DFT (PBEsol) gives a Cr substitutional on Ti (Cr_Ti) in C54-TiSi2 (remark: not checked against measurements) an algebraically smallest eigenvalue of P_ij, the elastic dipole tensor (positive if the crystal expands) of -7.5 eV, a second-largest principal component of the elastic dipole tensor (positive if the defect expands the lattice) of -6.9 eV and a largest eigenvalue of the defect force-dipole tensor (positive when the defect expands the lattice) of -6.2 eV.
HSE06 hybrid DFT gives a C-vacancy complex (V_Si–C_Si) in diamond cubic Si (most stable geometry for each charge state) (remark: the spin is unsure) a lowest principal elastic dipole moment at charge 0 (positive sign: defect expands the lattice) of -33.3 eV, a middle principal value of the elastic dipole tensor P_ij at q = 0 (positive = expands the crystal) of -16.6 eV and a largest eigenvalue of the defect force-dipole tensor at charge 0 (positive when the defect expands the lattice) of -4.6 eV.
HSE06 hybrid DFT predicts that Al on Zr's site next to a vacancy of O in monoclinic ZrO2 [P21/c] (in its lowest form at each charge) (remark: not checked against measurements) has a minimum principal component of the elastic dipole tensor, charge state -1, Fermi level at the valence band maximum (positive for expansion) of -13.9 eV, an elastic dipole tensor, middle principal component, q = -1, E_F at VBM, positive if the defect expands the lattice of -5.8 eV and a P_1 in the -1 charge state for E_F = E_v (elastic dipole principal values ordered P_1 ≥ P_2 ≥ P_3, positive for dilatation of the crystal) of -2.4 eV.
r2SCAN meta-GGA predicts that a B substitutional on Si (B_Si) in quartz (SiO2) [P3221, No. 154] (most stable geometry for each charge state) (remark: not checked against measurements) has a minimum principal component of the elastic dipole tensor, charge state -1, Fermi level at the valence band maximum (positive for expansion) of -4.5 eV, an elastic dipole tensor, middle principal component, q = -1, E_F at VBM, positive if the defect expands the lattice of -4.3 eV and a P_1 in the -1 charge state for E_F = E_v (elastic dipole principal values ordered P_1 ≥ P_2 ≥ P_3, positive for dilatation of the crystal) of -1.3 eV.
HSE06 hybrid DFT gives Si on Al's site next to a vacancy of O in θ-Al2O3 [C2/m] (in its lowest form at each charge) (remark: the supercell may bias an open shell's anisotropy; not checked against measurements) a lowest principal elastic dipole moment at charge 0 (positive sign: defect expands the lattice) of -10.8 eV, a middle principal value of the elastic dipole tensor P_ij at q = 0 (positive = expands the crystal) of -3.3 eV and a largest eigenvalue of the defect force-dipole tensor at charge 0 (positive when the defect expands the lattice) of 2.3 eV.
DFT (PBEsol) gives Zr on Cu's site in θ-CuAl2 [I4/mcm] (remark: not checked against measurements) an algebraically smallest eigenvalue of P_ij, the elastic dipole tensor (positive if the crystal expands) of 2.8 eV, a second-largest principal component of the elastic dipole tensor (positive if the defect expands the lattice) of 12.9 eV and a largest eigenvalue of the defect force-dipole tensor (positive when the defect expands the lattice) of 22.1 eV.
HSE06 hybrid DFT predicts that a Co substitutional on Ga (Co_Ga) in β-Ga2O3 [C2/m, No. 12] (most stable geometry for each charge state) (remark: the supercell may bias an open shell's anisotropy; not checked against measurements) has a minimum principal component of the elastic dipole tensor, charge state -1, Fermi level at the valence band maximum (positive for expansion) of 3.9 eV, an elastic dipole tensor, middle principal component, q = -1, E_F at VBM, positive if the defect expands the lattice of 4.3 eV and a P_1 in the -1 charge state for E_F = E_v (elastic dipole principal values ordered P_1 ≥ P_2 ≥ P_3, positive for dilatation of the crystal) of 5.3 eV.
DD-r2SCAN gives a complex of interstitial H and a Si substitutional on Hf (H_i–Si_Hf) in HfZrO4 [Pc, No. 7] (chemically ordered alloy, most stable configuration at every charge state) (remark: not checked against measurements) a minimum principal component of the elastic dipole tensor, charge state -1, Fermi level at the valence band maximum (positive for expansion) of 9.2 eV, an elastic dipole tensor, middle principal component, q = -1, E_F at VBM, positive if the defect expands the lattice of 9.6 eV and a P_1 in the -1 charge state for E_F = E_v (elastic dipole principal values ordered P_1 ≥ P_2 ≥ P_3, positive for dilatation of the crystal) of 13.7 eV.
DFT (PBEsol) gives a complex of a Ga-site vacancy and a Si substitutional on Ga (V_Ga–Si_Ga) in zinc blende GaAs [F-43m, No. 216] (in the lowest-lying minimum on its diffusion path) (remark: the same calculation in r2SCAN missed its lab check) a minimum principal component of the elastic dipole tensor, charge state -2, Fermi level at the valence band maximum (positive for expansion) of -10.6 eV, an elastic dipole tensor, middle principal component, q = -2, E_F at VBM, positive if the defect expands the lattice of -10.2 eV and a P_1 in the -2 charge state for E_F = E_v (elastic dipole principal values ordered P_1 ≥ P_2 ≥ P_3, positive for dilatation of the crystal) of -9.2 eV.
r2SCAN meta-GGA predicts that interstitial In (In_i) in monoclinic HfO2 [P21/c, No. 14] (in the lowest-lying minimum on its diffusion path) (remark: a rival form or path lies close; not checked against measurements) has a minimum principal component of the elastic dipole tensor, charge state +1, Fermi level at the valence band maximum (positive for expansion) of 11.6 eV, an elastic dipole tensor, middle principal component, q = +1, E_F at VBM, positive if the defect expands the lattice of 22.0 eV and a P_1 in the +1 charge state for E_F = E_v (elastic dipole principal values ordered P_1 ≥ P_2 ≥ P_3, positive for dilatation of the crystal) of 29.0 eV.
r2SCAN meta-GGA predicts that Ti at a substitutional site (Ti_Ge) in alpha-Ge (most stable geometry for each charge state) has a minimum principal component of the elastic dipole tensor, charge state -1, Fermi level at the valence band maximum (positive for expansion) of 3.2 eV, an elastic dipole tensor, middle principal component, q = -1, E_F at VBM, positive if the defect expands the lattice of 3.2 eV and a P_1 in the -1 charge state for E_F = E_v (elastic dipole principal values ordered P_1 ≥ P_2 ≥ P_3, positive for dilatation of the crystal) of 5.6 eV.
r2SCAN meta-GGA predicts that a Se substitutional on N (Se_N) in β-Si3N4 (most stable geometry for each charge state) (remark: not checked against measurements) has a minimum principal component of the elastic dipole tensor, charge state -3, Fermi level at the valence band maximum (positive for expansion) of -4.0 eV, an elastic dipole tensor, middle principal component, q = -3, E_F at VBM, positive if the defect expands the lattice of 2.9 eV and a P_1 in the -3 charge state for E_F = E_v (elastic dipole principal values ordered P_1 ≥ P_2 ≥ P_3, positive for dilatation of the crystal) of 25.2 eV.
RPBE predicts that Li at a substitutional site (Li_Ru) in hcp Ru (remark: the same calculation in PBEsol missed its lab check) has an algebraically smallest eigenvalue of P_ij, the elastic dipole tensor (positive if the crystal expands) of -2.6 eV, a second-largest principal component of the elastic dipole tensor (positive if the defect expands the lattice) of -2.6 eV and a largest eigenvalue of the defect force-dipole tensor (positive when the defect expands the lattice) of -0.5 eV.
DD-r2SCAN predicts that a complex of a C-site vacancy and a B substitutional on C (V_C–B_C) in β-SiC (most stable geometry for each charge state) (remark: not checked against measurements) has a lowest principal elastic dipole moment at charge 0 (positive sign: defect expands the lattice) of -0.8 eV, a middle principal value of the elastic dipole tensor P_ij at q = 0 (positive = expands the crystal) of 1.4 eV and a largest eigenvalue of the defect force-dipole tensor at charge 0 (positive when the defect expands the lattice) of 14.4 eV.
DD-r2SCAN predicts that a Cd substitutional on Al (Cd_Al) in wurtzite AlN (most stable geometry for each charge state) (remark: not checked against measurements) has a lowest principal elastic dipole moment at charge 0 (positive sign: defect expands the lattice) of 10.6 eV, a middle principal value of the elastic dipole tensor P_ij at q = 0 (positive = expands the crystal) of 15.8 eV and a largest eigenvalue of the defect force-dipole tensor at charge 0 (positive when the defect expands the lattice) of 15.8 eV.
HSE06 hybrid DFT gives a complex of an O-site vacancy and a Cu substitutional on Zn (V_O–Cu_Zn) in B4 ZnO (most stable geometry for each charge state) (remark: not checked against measurements) a minimum principal component of the elastic dipole tensor, charge state +1, Fermi level at the valence band maximum (positive for expansion) of 8.3 eV, an elastic dipole tensor, middle principal component, q = +1, E_F at VBM, positive if the defect expands the lattice of 10.5 eV and a P_1 in the +1 charge state for E_F = E_v (elastic dipole principal values ordered P_1 ≥ P_2 ≥ P_3, positive for dilatation of the crystal) of 12.2 eV.
HSE06 hybrid DFT predicts that a complex of an As-site vacancy and a C substitutional on As (V_As–C_As) in B3 AlAs (most stable geometry for each charge state) (remark: the pair may not be bound; not checked against measurements) has a minimum principal component of the elastic dipole tensor, charge state -2, Fermi level at the valence band maximum (positive for expansion) of -29.5 eV, an elastic dipole tensor, middle principal component, q = -2, E_F at VBM, positive if the defect expands the lattice of -28.0 eV and a P_1 in the -2 charge state for E_F = E_v (elastic dipole principal values ordered P_1 ≥ P_2 ≥ P_3, positive for dilatation of the crystal) of -14.4 eV.
HSE06 hybrid DFT predicts that a complex of a Hf-site vacancy and a F substitutional on O (V_Hf–F_O) in hafnon (HfSiO4) (most stable geometry for each charge state) (remark: not checked against measurements) has a minimum principal component of the elastic dipole tensor, charge state -1, Fermi level at the valence band maximum (positive for expansion) of 0.0 eV, an elastic dipole tensor, middle principal component, q = -1, E_F at VBM, positive if the defect expands the lattice of 9.9 eV and a P_1 in the -1 charge state for E_F = E_v (elastic dipole principal values ordered P_1 ≥ P_2 ≥ P_3, positive for dilatation of the crystal) of 16.6 eV.
r2SCAN meta-GGA gives interstitial N (N_i) in diamond (C) (most stable geometry for each charge state) a lowest principal elastic dipole moment at charge 0 (positive sign: defect expands the lattice) of 11.6 eV, a middle principal value of the elastic dipole tensor P_ij at q = 0 (positive = expands the crystal) of 13.4 eV and a largest eigenvalue of the defect force-dipole tensor at charge 0 (positive when the defect expands the lattice) of 60.0 eV.
HSE06 hybrid DFT predicts that a complex of a native O interstitial and a W substitutional on In (O_i–W_In) in InGaZnO4 [P2/m, No. 10] (ordered cations, ground-state configuration in each charge state) (remark: not checked against measurements) has a minimum principal component of the elastic dipole tensor, charge state +3, Fermi level at the valence band maximum (positive for expansion) of -0.3 eV, an elastic dipole tensor, middle principal component, q = +3, E_F at VBM, positive if the defect expands the lattice of 11.9 eV and a P_1 in the +3 charge state for E_F = E_v (elastic dipole principal values ordered P_1 ≥ P_2 ≥ P_3, positive for dilatation of the crystal) of 28.8 eV.
DD-r2SCAN gives a Mg substitutional on Sn (Mg_Sn) in rutile SnO2 (most stable geometry for each charge state) (remark: the supercell may bias an open shell's anisotropy; not checked against measurements) a minimum principal component of the elastic dipole tensor, charge state -1, Fermi level at the valence band maximum (positive for expansion) of 0.1 eV, an elastic dipole tensor, middle principal component, q = -1, E_F at VBM, positive if the defect expands the lattice of 0.8 eV and a P_1 in the -1 charge state for E_F = E_v (elastic dipole principal values ordered P_1 ≥ P_2 ≥ P_3, positive for dilatation of the crystal) of 5.7 eV.
HSE06 hybrid DFT gives interstitial Cu in wurtzite GaN [P63mc] (in its lowest form at each charge) (remark: not checked against measurements) a minimum principal component of the elastic dipole tensor, charge state +1, Fermi level at the valence band maximum (positive for expansion) of 11.2 eV, an elastic dipole tensor, middle principal component, q = +1, E_F at VBM, positive if the defect expands the lattice of 14.6 eV and a P_1 in the +1 charge state for E_F = E_v (elastic dipole principal values ordered P_1 ≥ P_2 ≥ P_3, positive for dilatation of the crystal) of 14.6 eV.
HSE06 hybrid DFT gives a complex of interstitial O and a B substitutional on Si (O_i–B_Si) in zinc blende SiGe (chemically ordered alloy, most stable configuration at every charge state) (remark: not checked against measurements) a minimum principal component of the elastic dipole tensor, charge state -1, Fermi level at the valence band maximum (positive for expansion) of -7.3 eV, an elastic dipole tensor, middle principal component, q = -1, E_F at VBM, positive if the defect expands the lattice of -7.1 eV and a P_1 in the -1 charge state for E_F = E_v (elastic dipole principal values ordered P_1 ≥ P_2 ≥ P_3, positive for dilatation of the crystal) of 7.0 eV.
RPBE predicts that S at a substitutional site (S_Rh) in fcc Rh (remark: the same calculation in PBEsol missed its lab check) has an algebraically smallest eigenvalue of P_ij, the elastic dipole tensor (positive if the crystal expands) of 2.9 eV, a second-largest principal component of the elastic dipole tensor (positive if the defect expands the lattice) of 2.9 eV and a largest eigenvalue of the defect force-dipole tensor (positive when the defect expands the lattice) of 4.7 eV.